We ran r2SCAN meta-GGA on Mg_Ru at the RuAl(110)/α-quartz SiO2(0001) coincidence interface with O-terminated SiO2 (solute on an Ru site 0.2 Å from the interface, one per 1.26 nm², 10:6 cell match, 0° rotation, SiO2 strain 1.1% and -1%) (remark: not checked against measurements; an idealized interface, with no sites tried inside the SiO2; the partner has distorted; may not be fully relaxed; the host has moments that may be an artifact; the interface was relaxed in a higher electronic state) and found that its ΔE_seg from a substitutional site in bulk RuAl (negative = attractive) is -3.18 eV. We ran r2SCAN meta-GGA on Ti-for-Al substitution at the CSL interface of RuAl(110) and WC-type TaN(0001) (Ta-terminated) (solute on an Al site 3.2 Å from the interface, one per 1.51 nm², 6:10 cell match, 24.7° rotation, TaN strain 1.6% and -0.5%) (remark: not checked against measurements; an idealized interface, with no sites tried inside the TaN) and found that its ΔE_seg from a substitutional site in bulk RuAl (negative = attractive) is 0.03 eV.